compound & case & functional & remark & result \\
\hline
amorphous Si2N2O surface (NH2: 1.7 nm⁻², OH: 3.4 nm⁻², NH: 3.4 nm⁻²) with adsorbed AlCl3 & adsorbed as the whole molecule, 0.85 per square nanometre & r²SCAN+rVV10 & one small patch, and a learned potential made the glass; the surface is metastable, as it has a lower form; a bond of the surface opens & length of the shortest adsorbate-to-surface Al-O bond 1.76 Å; shortest H···Cl hydrogen-bond distance (surface N-H donor) 2.57 Å; largest adsorption-induced change in Al-Cl bond length 0.115 Å \\
AlCl3 on W(110) bearing a (2×1) half layer of O at threefold sites & adsorbed as the whole molecule, 0.88 per square nanometre & vdW-DF2 & at best metastable, as a reacted form is lower in r2SCAN+rVV10 & length of the shortest adsorbate-to-surface Al-O bond 1.87 Å \\
AlCl3 on α-cristobalite SiO2(101) with 4.9 Si-CH3/nm² & adsorbed as the whole molecule, 0.61 per square nanometre & r²SCAN+rVV10 & - & length of the shortest adsorbate-to-surface Al-O bond 1.93 Å; largest adsorption-induced change in Al-Cl bond length 0.055 Å \\
AlCl3 on AlN(10-10) with full OH coverage of the top Al atoms and full H coverage of the top N atoms (one per atom) & adsorbed as the whole molecule, 1.08 per square nanometre & r²SCAN+rVV10 & the surface is metastable, as it has a lower form; a bond of the surface opens & length of the shortest adsorbate-to-surface Al-O bond 1.70 Å; shortest H···Cl hydrogen-bond distance (surface O-H donor) 2.03 Å; largest adsorption-induced change in Al-Cl bond length 0.110 Å \\
AlMe3 adsorbed on hydroxylated hexagonal La2O3(0001), with 10.0 OH per nm² & non-dissociative adsorption, θ = 0.83 nm⁻² & r²SCAN+rVV10 & one of several forms of this termination; the surface is metastable, as it has a lower form; a bond of the surface opens & length of the shortest adsorbate-to-surface Al-O bond 1.80 Å; largest adsorption-induced change in Al-C bond length 0.084 Å \\
AlMe3 adsorbed on Ge(100)-(2×1), with one OH and one H on each dimer, and every OH on the same side of the row & coverage 0.78 per nm², intact & r²SCAN+rVV10 & at best metastable, as a reacted form is lower in r2SCAN+rVV10 & length of the shortest adsorbate-to-surface Al-O bond 1.92 Å; largest adsorption-induced change in Al-C bond length 0.042 Å \\